Calculated properties

formula, case, theory, remark, result
free-standing InSe monolayer with B at the In site, -, r²SCAN+rVV10+SOC, such values missed their lab check, (+2/+1) charge transition level above the VBM -0.57 eV; (+2/+1) charge transition level below the CBM 2.62 eV; vacuum-referenced (+2/+1) charge transition level -6.81 eV; (+1/0) charge transition level above the VBM -0.12 eV; donor ionization energy (+1/0) 2.17 eV; vacuum-referenced (+1/0) charge transition level -6.36 eV
amorphous In-Ga-Zn-O (In:Ga:Zn = 5:1:3), "In atom (bonded to 6 O at 2.10 to 2.30 Å), melt-quench model no. 3, without defects", r²SCAN with semicore states, "such values missed their lab check, which had only other elements; a learned potential made the glass", ¹¹⁵In NQCC (C_Q) 230 MHz